DFT results

B1 indium(III) nitride(001) surface, 11.8 Å slab
functional: RPBE
surface energy per unit area: 0.69 J m⁻²

Cd2PI (space group R3m)
functional: r2SCAN
conduction-band effective mass: 0.11 mₑ

ordered Ta$_{0.25}$Nb$_{0.75}$C (space group Pm$\bar{3}$m), neutral Nb monovacancy, relative to the pure elements, supercell of 32 atoms
functional: PBE
E$_{form}$: 4.54 eV

LaAsTe (space group Pnma), (010) surface, 8.3 Å film
functional: PBEsol+D3
remark: doubtful: it includes the strain energy of another functional's geometry
surface energy per unit area: 1.17 J m⁻²

ZrSnS$_{2}$Te$_{2}$, two-dimensional crystal
functional: r2SCAN
work function φ: 5.52 eV

PbLa$_{2}$O$_{4}$ (space group Cmcm)
functional: r2SCAN
ΔE$_{f}$: -2.84 eV per atom

TaSiC$_{2}$(11$\bar{2}$0) surface (space group P6$_{3}$mc), 8.1 Å slab
functional: PBE
D(E) averaged from about 0.2 eV below to about 0.2 eV above E$_{F}$: 0.223 states/eV per atom

delafossite CuRhO2 (space group R-3m), Ni substituting for Cu, 1 in 7
functional: mBJ
net spin magnetisation per cell: 1 μB
largest atomic spin magnetic moment: 0.790 μB